DFT results

Formula; Space group; Method; Result
La4PtAg3; P4/mmm; r2SCAN; density of states at the Fermi level with spin-orbit coupling 0.84 per eV per atom
Hf3Zr2Rh2; C2/m; r2SCAN; "imaginary part of the interband dielectric function at 0.5 eV 86; imaginary part of the interband dielectric function at 0.75 eV 56; imaginary part of the interband dielectric function at 1 eV 44; imaginary part of the interband dielectric function at 1.25 eV 35; imaginary part of the interband dielectric function at 1.5 eV 25; imaginary part of the interband dielectric function at 2 eV 20"